DFT results

crystal; space group; functional; E_form [eV atom⁻¹]
Au3SbSe4; P-1; r2SCAN+rVV10; -0.1
Mn3Sb8; C2/c; DFT-r2SCAN; -0.1